We ran HSE06 + Boltzmann transport with a constant mean free path on Ni6Si2B [P-62m] (crystal structure from r2SCAN) (remark: the same calculation in r2SCAN missed its lab check; so anisotropic that a polycrystal's value can lie far from the mean) and found that its ordinary low-field Hall coefficient R_H for B ∥ a at 295 K (negative for electrons) is 2.29 ×10⁻¹⁰ m³/C, its ordinary weak-field Hall coefficient at 295 K with the field along the c axis (negative for electron-like carriers) is -1.78 ×10⁻¹⁰ m³/C and its directionally averaged low-field Hall coefficient R_0 at T = 295 K is 0.934 ×10⁻¹⁰ m³/C.

We ran r2SCAN + Boltzmann transport with a constant mean free path on Ti3B4 [Immm] (r2SCAN structure, axes a < b < c) (remark: this method missed its lab check; so anisotropic that a polycrystal's value can lie far from the mean) and found that its ordinary low-field Hall coefficient R_H for B ∥ a at 295 K (negative for electrons) is 3.71 ×10⁻¹⁰ m³/C, its initial slope dρ_H/dB of the ordinary Hall resistivity for B ∥ b at 295 K (negative if electron-like) is 0.934 ×10⁻¹⁰ m³/C, its ordinary weak-field Hall coefficient at 295 K with the field along the c axis (negative for electron-like carriers) is -0.561 ×10⁻¹⁰ m³/C and its directionally averaged low-field Hall coefficient R_0 at T = 295 K is 1.36 ×10⁻¹⁰ m³/C.